Computed values

Tm5Pd2Sb [I4/mcm] by DFT-r2SCAN → volume 24.2 Å³ per atom
dilute solid solution of antimony in copper held at 400 °C and −0.5 GPa by our DFT code (LDA) (remark: positive pressure is hydrostatic tension) → solute-vacancy binding energy 0.600 eV, solute's relaxation volume 11.0 Å³, attempt frequency 3.57 THz, log10 of the solute's D in cm²/s -14.65
EuScSb [I4/mmm] by r²SCAN+rVV10 → density 6.27 g/cm³, energy above competing phases -24 meV/atom, cohesive energy 4.18 eV/atom, states at Fermi level 0.62 per eV per atom
Cu7Hg2Ga7Cl32 [P1] by DFT-HSE06 → calculated band gap with spin-orbit coupling 1.35 eV
3R-WS2 [R3m] by DFT-HSE06 → calculated band gap 1.63 eV; vs expt.: optical gap 2.07 eV (3R)
(0001) HgCd2Br4Cl2 surface [R-3m], alternative termination by r²SCAN+rVV10 → surface energy 0.11 J/m²
CuAl2-type FeGe2 by DFT-r2SCAN → volume 14.3 Å³ per atom
Mg3Zn4Ge4TeO18 [P3] by DFT-PBEsol → magnetic moment 0.00 μB per atom
CeCo2As2 [I4/mmm] by DFT-r2SCAN → calculated band gap 0.00 eV
CN/Si4/Br n-channel at +2% strain and Ns = 2E13 cm⁻² by VASP (PBE, rigid bands) → gate voltage -1.76 V, capacitance-equivalent thickness 1.80 nm
LaIr3B2 [P6/mmm] by DFT-r2SCAN → calculated band gap 0.00 eV; vs expt.: band gap 0 eV (CaCu5 type (hP6), a metal, no gap)
HgTiTe2 [P63/mmc] by DFT-r2SCAN → formation energy -0.52 eV per atom
(111)-oriented diamond with surface coverages of ⅓ OH and ⅔ H under an applied strain of −3% by DFT-PBEsol → grafting energy 0.310 eV per site
(311) LiPt2 surface [Fd-3m] by DFT-PBE → surface energy 1.28 J/m²
Au by DFT-r2SCAN → formation energy 0.00 eV per atom
K2PdO2 [Immm] by DFT-HSE06 → calculated band gap 3.31 eV